Computed values

According to r2SCAN meta-GGA, BaZnOTe (space group Cmcm, no. 63) has a net magnetic moment of 0.00 μB/atom.
According to HSE06 hybrid DFT, Sr₂GaGeP (space group P2₁/m, no. 11) has a net magnetic moment of 0.00 μB/atom.